DFT results

We ran r²SCAN+rVV10 on BCl3 adsorbed on 4H-SiC(000-1) with monolayer H termination of the top C atoms (coverage 1.02 per nm², intact) (remark: not checked against measurements) and found that its adsorption energy (negative if bound) is -0.32 eV.

When an O atom (bonded to 1 In, 1 Ga and 1 Zn; 2.90 Å from the defect) at an O vacancy with one H 2.8 Å away (charge -1; as H on metal; the missing O was bonded to 2 Ga and 2 Zn; the metals nearest to the vacant site are Ga at 1.5 Å, Ga at 1.6 Å, Zn at 2.5 Å, Zn at 2.8 Å and Ga at 3.6 Å) in amorphous InGaZnO4 of low density (5.24 g/cm³) is calculated with HSE06 on r²SCAN geometries (remark: such values missed their lab check; a learned potential made the glass; metals trap two of the electrons, and in HSE06 such forms are almost never as stable as charge +1), the quadrupole coupling C_Q of ¹⁷O is 4.23 MHz.

When the reaction Ta(CH3)3Cl2* → Ta(CH3)3Cl* + Cl* on Al-terminated Al3Ta(110) precovered with 7.2 Cl per nm² (1.4 nm² cell) is calculated with r²SCAN+rVV10//rev-vdW-DF2 (remark: the same calculation in rev-vdW-DF2 missed its lab check on clean surfaces' barriers; the layer has a lower arrangement that the search missed; the barrier may be far too high, as the path may not begin at the reactant's lowest pose; the surface itself rearranges; counts from the reactant's rearranged layer; may include a further rebuilding of the surface; only an estimate, as no saddle converged), the energy of the transition state relative to the gas-phase reactant is 1.08 eV.

We ran r²SCAN+rVV10 on diamond(111), with one H on each top C atom, after replacing 4.6 H per nm² by Cl (0.88 nm² cell) (remark: from a provisional projection) and found that its mean ICOHP of the intact back bonds to C before the modification (surface C bonded to 1 Cl of the added atoms) is -10.78 eV and its mean ICOHP of the intact back bonds to C after the modification (surface C bonded to 1 Cl of the added atoms) is -10.88 eV.